Calculated properties

r2SCAN+rVV10 predicts that a rearranged form of fluorinated β-Ga2O3(010), with terminal F and bridging F, after replacing 1.5 O per nm² by 2 F each (lateral cell area of 1.37 nm²) has a highest occupied level of the slab's upper half (relative to vacuum) of -9.29 eV and a lowest unoccupied level of the slab's upper half (relative to vacuum) of -5.87 eV.

r2SCAN+rVV10 predicts that a-Si3N4 with mixed NH2/NH termination (restructured, HF uptake of 5.2 molecules nm⁻²) (lateral cell area of 1.16 nm²) (remark: a rebuilt layer, which a real surface needn't reach; one patch of a glass that a learned potential made) has a highest occupied level of the slab's upper half (relative to vacuum) of -5.62 eV and a lowest unoccupied level of the slab's upper half (relative to vacuum) of -0.95 eV.

HSE06//r2SCAN+rVV10 gives AlN(10-10), with one OH on each top Al and one H on each top N (0.93 nm² cell) a highest occupied level of the slab's upper half (relative to vacuum) of -7.52 eV and a lowest unoccupied level of the slab's upper half (relative to vacuum) of -1.68 eV.

r2SCAN+rVV10 predicts that hydroxyl-terminated monoclinic-phase ZrO2(-111) carrying 4.5 bridging OH groups per nm², after 1.5 OH groups per nm² were each replaced by one Cl (lateral cell area of 1.33 nm²) has a highest occupied level of the slab's upper half (relative to vacuum) of -7.00 eV and a lowest unoccupied level of the slab's upper half (relative to vacuum) of -2.71 eV.